PBE predicts that Hf₂CN (space group #59) has a longest distance from N to its first shell of neighbours of 2.343 Å.
RPBE gives TaSiC₂ (space group #186) a density of states within about 0.4 eV of the Fermi level of 0.350 states/eV per atom.
PET-OMAD-S+D3(BJ) (machine-learned potential) gives GaAl₂NP₂ (space group #156) (at 3 GPa) a lowest optical phonon at the zone centre (negative if imaginary) of 72.77 cm⁻¹.
PBE+D3(BJ) gives Mo₄S₅SeTe₂ (space group #156) an energy of formation of -0.75 eV/atom.
PBEsol predicts that FeCuSrO₃ (space group #10) has a net moment of 0.50 μB/atom.
PBEsol gives Ga₄P₃As (space group #8) (-1.5% uniaxial strain along [010]) (remark: doubtful) a mean electron mass of 0.08 m_e.
revPBE predicts that GaTaCGe (space group R3m) has a density of states within about 0.2 eV of the Fermi level of 0.384 states/eV per atom and a mean Fermi velocity of 6.840 10⁵ m/s.
SevenNet-0 (machine-learned potential) gives Al₂LuScSe₆ (space group #14) a volume of 23.7 Å³/atom.
r²SCAN+D4 gives a free-standing 2D crystal of aluminum nitride (AlN) an electron affinity of 2.08 eV.
PBE+U predicts that Zr₂SrBaO₆ (space group #25) has a calculated band gap of 3.24 eV.
PBEsol gives MoThB₄ (space group #65) a density of states within about 0.4 eV of the Fermi level of 0.340 states/eV per atom.
SevenNet-0 (machine-learned potential) predicts that K2IBr (space group P4/mmm) has a shear modulus (Hill average) of 5.23 GPa, a Young's modulus (Hill average) of 14.04 GPa, an elastic constant C11 of 32.90 GPa, an elastic constant C12 of 5.52 GPa, an elastic constant C13 of 6.02 GPa and an elastic constant C33 of 33.33 GPa.
SevenNet-l3i5 (machine-learned potential) gives Ge7Si3 (space group Imm2) a volume of 22.6 Å³/atom.
PBEsol gives Bi₃Al₂In (space group #156) (on the lattice of InAl2Sb3) a mean distance to the nearest neighbour of 2.692 Å and a mean distance from the Bi site to its 4 nearest neighbours of 2.723 Å.
PBE predicts that Zn₅CdO₆ (space group #115) has a mean electron mass of 0.08 m_e.
r²SCAN predicts that titanium orthosilicate (TiSiO₄) (space group #65) has a bulk modulus of 269 GPa.
rev-vdW-DF2 predicts that chromium sulfur bromide (CrSBr) (space group #59) has an energy of formation of -0.90 eV/atom.
PBE0@PBE gives Ge₃Si₃N₈ (space group #6) (-1% uniaxial strain along [001]) a calculated smallest direct gap of 5.716 eV.
PBE predicts that ScAlSb2 (space group P3m1) (at 4 GPa) has a volume of 30.6 Å³/atom.
PBE predicts that AlScN₂ (space group #156) has an elastic constant C33 of 196.5 GPa and an elastic constant C44 of 67.25 GPa.
PBEsol+D3(BJ) predicts that SnCuO2 (space group P4/nmm) (remark: doubtful: it includes the strain energy of another functional's geometry) has an energy of formation of -0.86 eV/atom.
PET-OMat-S (machine-learned potential) gives PbSi₂N₄ (space group #122) a volume of 12.1 Å³/atom.
PBE gives Cd₅SSe₂Te₂ (space group #160) (+0.5% uniaxial strain along [0001]) a lattice constant a of 4.459 Å, a lattice constant c of 55.02 Å, a density of 5.297 g/cm³, a mean distance to the nearest neighbour of 2.690 Å, a shortest distance from Se to its first shell of neighbours of 2.680 Å and a longest distance from Se to its first shell of neighbours of 2.715 Å.
SCAN predicts that Ir₃La (space group #166) (at 12 GPa) has a density of states within about 0.4 eV of the Fermi level of 0.822 states/eV per atom.